Computed values

With DFT-PBEsol, we obtain for rock-salt barium polonide a theoretical smallest direct gap of 1.72 eV.
With DFT-r2SCAN, we obtain for the (301) surface of CdTa2O6 in Pnma a γ$_{surf}$ of 1.14 J/m^2.
Calculations on GeSi in #186 (temperature: 300) with DFT-HSE06 yield a κ$_{L}$ along c at 300 K (HSE06, phonon BTE) of 91.60 W/mK and a HSE06 isotope effect P = κ$_{pure}$/κ$_{nat}$ − 1 on the lattice thermal conductivity at 300 K of 42.1 %.
With r2SCAN+U, we obtain for calcium thulium copper oxide (Ca$_{2}$Tm$_{2}$Cu$_{5}$O$_{10}$) in #14 a compression modulus of 140 GPa.
With DFT-r2SCAN, we obtain for Zn$_{2}$GeSiAs$_{4}$ in #82 a rigidity modulus of 46 GPa and a Young's modulus E of 114 GPa.
With DFT-r2SCAN, we obtain for AgBS$_{2}$ in #122 a theoretical band gap E$_{g}$ of 2.35 eV.
With DFT-HSE06, we obtain for aluminium orthoborate in #9 a theoretical band gap E$_{g}$ of 7.53 eV.
Calculations on BAsO$_{3}$ in #33 with DFT-r2SCAN yield a net magnetic moment μ of 0.00 μB/atom.
Calculations on the (001) face of cadmium zinc arsenide (CdZnAs$_{4}$) in #9 with DFT-r2SCAN yield a γ$_{surf}$ of 0.39 J/m^2.
With DFT-r2SCAN, we obtain for NaBa2SrTi2Ta2O12 in R-3m a compression modulus of 181 GPa.
With DFT-r2SCAN, we obtain for intermetallic Sc$_{4}$ZrAu$_{5}$ in #83 a formation energy from the elements of -0.79 eV/atom.
Calculations on CaY2O4 in Fd-3m with DFT-r2SCAN yield a ρ$_{calc}$ of 4.23 g/cm³, a decomposition energy (negative if stable) of 57 meV/atom and a cohesive energy E$_{c}$ of 6.73 eV/atom.